Task: estimate the HSEsol result for In7GaAs8S32 [I-4, no. 82].
Answer: magnetic moment per atom 0.00 μB/atom

Task: estimate the HSE06 result for SrCa7Ti8O24 [I-4m2, no. 119].
Answer: magnetic moment per atom 0.00 μB/atom

Task: estimate the r2SCAN result for Er2Cu3Si [Pmm2, no. 25] (remark: 4f moments left out).
Answer: magnetic moment per atom 0.00 μB/atom

Task: estimate the r2SCAN result for Hf3MoZn2 [Cmmm, no. 65].
Answer: magnetic moment per atom 0.00 μB/atom

Q: What does rev-vdW-DF2 give for Nb2Se [P4/nmm, no. 129]?
A: The magnetic moment per atom is 0.00 μB/atom.

Q: What does r2SCAN give for SrHf(PO4)2 [C2/m, no. 12]?
A: The magnetic moment per atom is 0.00 μB/atom.

Task: estimate the r²SCAN+rVV10 result for B-site ordered inverse spinel diiron nickel tetraoxide [P4122, no. 91].
Answer: magnetic moment per atom 0.29 μB/atom
As measured, NiFe2O4 (inverse spinel, Fd-3m) has a saturation moment per atom of 0.329 μB (extrapolated to 0 K).

Task: estimate the r²SCAN+rVV10 result for Sr2Mg(BO3)2 [C2/m, no. 12].
Answer: magnetic moment per atom 0.00 μB/atom